Computed values

[PBEsol ΔSCF on r²SCAN+rVV10 geometries] bare RuAl (110) substrate, surface Ru atom (bonded to 2 H, 6 Al and 4 Ru, and to B of the adsorbate; 0.3 Å above the adsorbate-free surface's top heavy atom) beside intact adsorbed B2H6, areal coverage of 1.00 per square nanometer (remark: its lab check passed, but had no case like this; at best metastable, as a reacted form is lower): ΔE_B(Ru 3d5/2) relative to the substrate line = 0.45 eV